Calculated properties

B at the Ga position paired with Mn at the Ga position in GaN (gallium mononitride) (charge 0, spin 2, about C1 symmetry, nucleus: Ga with 4 N at 1.93 to 1.99 Å, 3.12 Å from the atom with the most spin) was studied in r2SCAN on HSE06 geometries (remark: the isotropic part lacks core polarization; in a test radical the isotropic part was over 25% off the all-electron value), where its gallium-69 contact hyperfine constant equals 14.8 MHz and its Ga-69 dipolar hyperfine constant A_dip (A∥ = A_iso + 2A_dip) equals 1.10 MHz.

Li at the Ga position paired with Si at the Ga position in monoclinic gallium sesquioxide (charge +1, spin 1, on the Ga site with 4 O at a mean 1.84 Å and the Ga site with 4 O at a mean 1.84 Å, about C1 symmetry, nucleus: Ga with 6 O at 1.93 to 2.07 Å, 2.03 Å from the atom with the most spin) was studied in hybrid DFT (HSE06) (remark: the isotropic part lacks core polarization), where its gallium-69 contact hyperfine constant equals -31.4 MHz and its Ga-69 dipolar hyperfine constant A_dip (A∥ = A_iso + 2A_dip) equals -0.41 MHz.